C2H5N3S2 in P2_1 by r2SCAN+rVV10 => E_form -0.17 eV/atom
C8H9I3O2Te in P-1 by r2SCAN+rVV10 => E_form -0.16 eV/atom
Y2AlSi3 in Fmmm by DFT (r2SCAN) => E_form -0.58 eV/atom
CuSnSb in P3m1 by r2SCAN+rVV10 => E_form 0.10 eV/atom
LaSiF7 in P2_1/m by DFT (r2SCAN) => E_form -3.90 eV/atom
C16H10O4 in P-1 by r2SCAN+rVV10 => E_form -0.18 eV/atom
TiMnAl6 in P4/mmm by DFT (r2SCAN) => E_form -0.35 eV/atom
vacancy-ordered double perovskite Cs2HfBr6 in Fm-3m by r2SCAN+rVV10 => E_form -1.93 eV/atom [experiment: formation enthalpy = -1793 kJ/mol (298 K)]
La2Pd4ZnSi3 in P-4m2 by DFT (r2SCAN) => E_form -0.90 eV/atom
TlAuUS3 in Cmcm by r2SCAN+rVV10 => E_form -1.04 eV/atom
Sr2AgIn3 in Cm by DFT (r2SCAN) => E_form -0.53 eV/atom
Cs2PbMnF6 in Fm-3m by r2SCAN+U => E_form -2.88 eV/atom